DFT results

According to r2SCAN-D4/SMD//B3LYP-D4, Si-N bond scission by aqueous HF in SiF3-NH2 (a model cluster for Si3N4) (extra explicit waters: 3, etchant: 1 M, mechanism: associative) (remark: this method missed its lab check; the change with temperature is unreliable; ωB97M-V's Si-N barriers are far below those from measured etch rates) has a log10 of the Eyring rate per bond in s⁻¹ (80 °C, 1 mol/L of etchant) of 2.8.
According to PBE0-D3(BJ)/SMD//B3LYP-D4, the aqueous oxidation of the Si-Si bond of Si(SiH3)(PH2)(OH)-SiH3 (a cluster model of silicon with phosphorus) by peracetic acid (3 further explicit waters, etchant at 1 mol/L, multistep oxidation) (remark: this method missed its lab check; the change with temperature is unreliable) has a log10 of the Eyring rate per bond in s⁻¹ (80 °C, 1 mol/L of etchant) of -0.4.
At the DLPNO-CCSD(T)/CBS//B3LYP-D4 plus ωB97M-V/SMD solvation level, the reaction of HF with Si(OH)F2–OSiH3 (model compound for SiO2) that cleaves the Si–O linkage in aqueous solution (extra explicit waters: 3, etchant: 1 M, mechanism: associative) (remark: this method missed its lab check; the change with temperature is unreliable) shows a log10 of the Eyring rate per bond in s⁻¹ (80 °C, 1 mol/L of etchant) of 4.6.
At the LC-ωPBE-D3(BJ)/SMD//B3LYP-D4 level, the splitting of the germanium–hydrogen bond of GeH2(SiH3)–H (a cluster mimicking SiGe) by the OH⁻ anion in water (3 extra explicit H2O, [etchant] = 1 M, direct route, no adduct) (remark: this method missed its lab check; the change with temperature is unreliable; ωB97M-V's barriers for Ge and SiGe are far above those from measured etch rates) shows a log10 of the Eyring rate per bond in s⁻¹ (80 °C, 1 mol/L of etchant) of -7.3.